Q: What does rev-vdW-DF2 give for WOI3 adsorbed on Si-terminated tetragonal WSi2(112) (remark: the surface itself rearranges; some starts fell apart, so it may be short-lived)?
A: The W-O bond length within the adsorbate is 2.10 Å.